methylated a-SiO$_2$ representing SiOCH, with surface densities of 2.8 nm⁻² for Si-CH$_3$ and 1.4 nm⁻² for OH, reaction O-H* + Ru(EtCp)2 → O-Ru(EtCp)* + EtCpH (Ru(EtCp)2 = bis(ethylcyclopentadienyl)ruthenium) at a full inhibitor layer of butylphosphonic acid (bound by BuPO3H2 + OH* → PC4H10O3* + H2O; 0.7 per nm²), slab cell with a surface area of 1.45 nm² by r2SCAN+rVV10 (remark: one patch of a glass that a learned potential made; the slab may have a lower form) => reacting H–C bond distance at the saddle point 1.36 angstrom, reacting Ru–O bond distance at the saddle point 2.14 angstrom, reacting O–H bond distance at the saddle point 1.25 angstrom, reacting Ru-C distance at the transition state, shortest of 5 2.17 angstrom, d(Ru–C)_TS, longest of 5 reacting pairs 2.97 angstrom
amorphous TiO$_2$ with 4.1 OH/nm², reaction [C6H5N]H* + Ru(EtCp)2 → [C6H5N]Ru(EtCp)* + EtCpH (Ru(EtCp)2 = bis(ethylcyclopentadienyl)ruthenium) at a full inhibitor layer of aniline (bound by aniline + OH* → C6H6N* + H2O; 2.7 per nm²), less one molecule per cell,, slab cell with a surface area of 1.46 nm² by r2SCAN+rVV10 (remark: an unconfirmed saddle; one patch of a glass that a learned potential made) => reacting H–C bond distance at the saddle point 1.32 angstrom, reacting Ru–N bond distance at the saddle point 2.13 angstrom, reacting N–H bond distance at the saddle point 1.42 angstrom, reacting Ru-C distance at the transition state, shortest of 5 2.26 angstrom, d(Ru–C)_TS, longest of 5 reacting pairs 3.14 angstrom
amorphous Al$_2$O$_3$ with 7.2 OH/nm², reaction O-H* + AlMe3 → O-AlMe2* + CH4 (AlMe3 = trimethylaluminium) at a full inhibitor layer of aniline (bound by aniline + OH* → C6H6N* + H2O; 4.5 per nm²), slab cell with a surface area of 1.11 nm² by r2SCAN+rVV10 (remark: one patch of a glass that a learned potential made; the slab has a lower form) => reacting H–C bond distance at the saddle point 1.42 angstrom, reacting Al–O bond distance at the saddle point 3.27 angstrom, reacting O–H bond distance at the saddle point 1.22 angstrom, reacting Al–C bond distance at the saddle point 2.08 angstrom
amorphous HfO$_2$ with 6.7 OH/nm², reaction O-H* + Hf(MeCp)2Me(OMe) → O-Hf(MeCp)2(OMe)* + CH4 (Hf(MeCp)2Me(OMe) = methoxo(methyl)bis(methylcyclopentadienyl)hafnium) at a full inhibitor layer of butanethiol (bound by BuSH + OH* → C4H9S* + H2O; 3.3 per nm²), slab cell with a surface area of 1.19 nm² by r2SCAN+rVV10 (remark: a surface atom is drawn up, over an unknown barrier; an unconfirmed saddle; one patch of a glass that a learned potential made) => reacting H–C bond distance at the saddle point 1.51 angstrom, reacting Hf–O bond distance at the saddle point 2.31 angstrom, reacting O–H bond distance at the saddle point 1.12 angstrom, reacting Hf–C bond distance at the saddle point 2.53 angstrom
a-Si$_3$N$_4$ with 4.3 NH$_2$/nm² and 4.3 NH/nm², reaction N-H* + Ru(tmm)(CO)3 → N-Ru(CO)3(tmm·H)* (Ru(tmm)(CO)3 = tricarbonyl(trimethylenemethane)ruthenium) at a full inhibitor layer of butyltrihydroxysilane (bound by Si(nBu)(OH)3 + NH2* → SiC4H11O3* + NH3; 3.4 per nm²), less one molecule per cell,, slab cell with a surface area of 1.16 nm² by r2SCAN+rVV10 (remark: one patch of a glass that a learned potential made; the reference layer relaxed to a lower form; the slab has a lower form) => reacting H–C bond distance at the saddle point 1.33 angstrom, reacting Ru–N bond distance at the saddle point 2.29 angstrom, reacting N–H bond distance at the saddle point 1.35 angstrom, reacting Ru–C bond distance at the saddle point 3.26 angstrom
bare ruthenium(0001), reaction [C5H6O2]H* + Ru(EtCp)(dmpd) → [C5H6O2]Ru(EtCp)* + Hdmpd (Ru(EtCp)(dmpd) = (2,4-dimethylpentadienyl)(ethylcyclopentadienyl)ruthenium) at a full inhibitor layer of acetylacetone (enol) (bound by Hacac → C5H7O2* + ½ H2; 2.5 per nm²), slab cell with a surface area of 1.57 nm² by r2SCAN+rVV10 => reacting H–C bond distance at the saddle point 1.49 angstrom, reacting Ru–O bond distance at the saddle point 2.23 angstrom, reacting O–H bond distance at the saddle point 1.15 angstrom, reacting Ru-C distance at the transition state, shortest of 5 2.14 angstrom, d(Ru–C)_TS, longest of 5 reacting pairs 3.51 angstrom
wurtzite-type CoO(0001) surface with a bridging OH coverage of 5.7 nm⁻² (model of the native oxide of Co), reaction O-H* + Ru(EtCp)2 → O-Ru(EtCp)* + EtCpH (Ru(EtCp)2 = bis(ethylcyclopentadienyl)ruthenium) at a full inhibitor layer of acetylacetone (enol) (bound by Hacac + OH* → C5H7O2* + H2O; 2.8 per nm²), slab cell with a surface area of 1.40 nm² by r2SCAN+rVV10 (remark: an unconfirmed saddle; other bonds change too) => reacting H–C bond distance at the saddle point 1.46 angstrom, reacting Ru–O bond distance at the saddle point 2.06 angstrom, reacting O–H bond distance at the saddle point 1.25 angstrom, reacting Ru-C distance at the transition state, shortest of 5 3.67 angstrom, d(Ru–C)_TS, longest of 5 reacting pairs 5.15 angstrom